## amorphous SiO2 with 4.1 OH/nm², band of the O-H stretch of OH bonded to Si (2 modes per cell) at the reacting site before the step O-H* + Si(nPr)(OMe)3 → O-Si(OMe)3* + C3H8, 1.5 nm² cell
r2SCAN+rVV10 results
remark: one small patch, and a learned potential made the glass
mean length of the stretching bonds: 0.959 Å
Cartesian force constant between the bond's two atoms (along the bond): 50.8 eV/Å²

## clean Ir(111) surface, band of the Ir-F stretch of F bonded to Ir (one mode per cell) at the reacting site before the step F* + SiF3* → SiF4 (earlier: SiF4 dissociates at its bond to F), 1.0 nm² cell
DFT (PBEsol) results
mean length of the stretching bonds: 1.946 Å